DFT results

Compound & Space group & System & Theory & Remark & Result \\
\hline
HgGa2S2Se2 & P1 & neutral V_Hg, 35-atom host supercell & HSE06 hybrid DFT & - & avg. 1NN radial relaxation around the defect (+ outward, − inward) -0.406 angstrom; maximum host-atom displacement 0.985 angstrom \\
VPt2S4Te2 & P-1 & neutral Vac_Pt, 36-atom cell, μ_i = μ_i(pure element) & r2SCAN+D3(BJ) & - & defect formation enthalpy ΔH_f 3.66 eV \\
Ba10Sr5O13Br2 & P1 & distant dopant pair & r2SCAN meta-GGA & - & minimum distance between the two bromine atoms 6.043 angstrom \\
Pd2Ni2GeSi & P4mm & neutral V_Pd (next to 4 Ge, 4 Ni, 4 Pd and 1 Si), 24-atom cell, μ_i = μ_i(pure element) & mBEEF & doubtful: it includes the strain energy of another functional's geometry & defect formation enthalpy ΔH_f 1.92 eV \\
Li2MgZrSe3S & Pm & - & DFT (PBEsol) & - & longitudinal wave velocity of the polycrystalline aggregate 4.635 km/s; isotropic aggregate V_S 2.710 km/s; Debye temperature derived from elastic moduli 333.5 K \\
Si2CGe (110) surface & Fmm2 & 9.7 Å thick film & DFT (PBEsol) & - & E_vac − E_VBM 4.82 eV \\
Ti6RuAlC4 & P-6m2 & Si_Al, site fraction 1/4 & r2SCAN meta-GGA & - & DOS within ~0.4 eV of E_F 0.363 states/eV per atom \\
potassium monophosphide & P212121 & Te_P (6-fold site), site fraction 1/16 & r2SCAN+D3(BJ)-ATM & - & total magnetic moment per cell 1 μB; largest atomic spin magnetic moment 0.242 μB \\
Y3RuAl3Sn2 & P-62m & - & DFT (PBEsol) & - & bulk modulus 86 GPa \\
ordered ZrIn0.5Al0.5 & P4/mmm & - & PET-MAD-S 1.6 (machine-learned potential) & - & volume per atom 20.6 A^3/atom \\
alpha-La2WO6 (100) surface & - & 11.0 Å thick film & TASK & - & theoretical bandgap energy 3.79 eV \\
ordered Si0.5Ge0.5S2 & I41/a & - & r2SCAN+D3(BJ) & - & ΔH_f -0.61 eV/atom \\